With r²SCAN, we obtain for In6CuBa (space group P4/mmm, no. 123) a nearest-neighbour spacing d(In–In) of 2.79 Å, a Cu–In nearest-neighbor distance of 2.83 Å and a Ba–In nearest-neighbor distance of 3.71 Å.